Q: What does HSE06 give for a pair made of a N-for-O substitution and a Ga-for-Mg substitution in MgO (remark: Ga_Mg–N_O(+4) may not be converged)?
A: The net magnetic moment of the defect with charge +4 is 0 Bohr magnetons.

Task: estimate the r²SCAN result for the (111) surface of SrIn (Fdd2) (ending in Sr over Sr and 2 In).
Answer: electron work function 3.00 eV

Q: What does r²SCAN give for the (010) surface of Ba3BiRu2O9 (C2/c) (ending in half a plane of Ba2Bi2 over O)?
A: The surface energy per unit area is 0.69 J m⁻².

Task: estimate the r²SCAN+rVV10 with HSE06 band edges result for a Zr-for-Sc substitution in Rb₂TbScTe₄ (#10) (optimal growth conditions for forming the defect).
Answer: formation energy ΔEf with the Fermi level at the center of the bandgap 0.03 eV

Q: What does r²SCAN give for a (0001)-oriented surface of Li₃NdBi₂ (#164) (top layer half a layer of Li, then Li and Bi)?
A: The mean of the two principal surface stresses (tension positive) is 0.0 N/m.

Task: estimate the HSE06 result for a (100)-oriented surface of K₂ReOCl₅ (#62) (top layer half a layer of Cl, then Cl, from the bulk band edges).
Answer: ionization potential (IP) 6.38 eV

Task: estimate the r²SCAN+U result for a (001)-oriented surface of SrFeF₅ (#14) (top layer F, then F and F, from the bulk band edges).
Answer: electron affinity χ 4.73 eV

Task: estimate the r²SCAN+rVV10 with HSE06 band edges result for a Sr-for-Cs substitution in anti-CdCl2-type Cs₂O (#166) (optimal growth conditions for forming the defect).
Answer: energy of formation for net charge +1 with the electron chemical potential at the VBM -0.82 eV, energy of formation for net charge 0 with the electron chemical potential at the VBM 0.91 eV and energy of formation for net charge -1 with the electron chemical potential at the VBM 3.82 eV

Task: estimate the r²SCAN with HSE06 band edges result for Cl on O's site in tetragonal PbTiO3 (P4mm) (site 1b at 0.5 0.5 0.84, in the growth that favours it most) (remark: further charges may be stable).
Answer: formation energy ΔEf with the Fermi level at the center of the bandgap 1.26 eV

Q: What does r²SCAN+rVV10 with HSE06 band edges give for interstitial Sb in BiSb₃Te₆ (#8) (remark: further charges may be stable)?
A: The number of singly occupied orbitals in the +3 charge state is 0.00 and the number of singly occupied orbitals in the 0 charge state is 1.

Q: What does r²SCAN give for a (100)-oriented surface of filled β-manganese Mo₃Co₂N (top layer Mo, then Co)?
A: The surface energy per unit area is 2.92 J m⁻².

Task: estimate the r²SCAN with HSE06 band edges result for a Zn antisite on the Ge site in kesterite-type Ag₂ZnGeSe₄ (optimal growth conditions for forming the defect) (remark: further charges may be stable).
Answer: energy of formation for net charge -2 with the electron chemical potential at the VBM 2.56 eV

Task: estimate the DD-RSH-CAM result for an O monovacancy in Ca₂BiVO₆ (#36) (Wyckoff position 8b at (0.15, 0.5, 0.75)) (remark: further charges may be stable).
Answer: (+2/0) thermodynamic transition level above the valence band edge 2.93 eV and (+2/0) thermodynamic transition level below the conduction band edge 2.54 eV

Q: What does HSE06 give for a (100)-oriented surface of Cs₃NpO₄(OH)₂·3H₂O (#15) (top layer half a layer of CsO, then H, from the bulk band edges)?
A: The electron affinity χ is 2.27 eV.

Q: What does PBE0 give for a pair made of the Li interstitial and a La-for-Hf substitution in monoclinic HfO₂ (#14) (remark: some electrons of La_Hf–Li_i(-1) may be the host's own)?
A: The pairing energy ((La_{Hf}-Liᵢ)[-1] from La_{Hf}[-1] + Liᵢ[0], isolated defects minus complex) is 0.20 eV.

Q: What does r²SCAN with HSE06 band edges give for an O-for-Se substitution in Ag₂PSe₃ (#19) (4a position with (x, y, z) = (0.24, 0.2, 0.79))?
A: The zero-phonon transition energy for hole capture by the q = -2 defect is 1.22 eV, the Franck–Condon shift for hole capture at charge -2 is 0.41 eV, the ⟨ħω⟩ (h⁺ capture, initial q = -2) is 18 meV, the lower limit on the Huang–Rhys factor for hole capture by a center of charge -2 is 22.9, the classical activation barrier to radiationless hole capture at a centre of charge -2 is 0.40 eV and the emission maximum assuming radiative hole capture by a center of charge -2 is 0.81 eV.